First-principles data

When Mn in an interstitial position in gallium phosphide (GaP) (lowest-energy state along the hop path) is calculated with HSE06 (remark: not checked against measurements), the relaxation volume in charge state +2 with the Fermi level at the valence band maximum is 17.4 Å³ and the V_rel (q = +2, EF = CBM) is 11.0 Å³. We ran HSE06 ΔSCF on r²SCAN+rVV10 geometries on a C atom (in CH3AlCl; bonded to 3 H and Al) of reacted AlMe2Cl (split into CH3AlCl (on Ga and O) and CH3 (on Ga)) on beta-Ga2O3 (010) (clean surface) (surface concentration Γ = 0.73 nm⁻²) (remark: not checked against measurements; the surface is metastable, as it has a lower form; other products may be lower) and found that its shift in C 1s binding energy from that of C bonded to 3 H and Al in gas-phase dimethylaluminum chloride (DMAC) is -0.60 eV.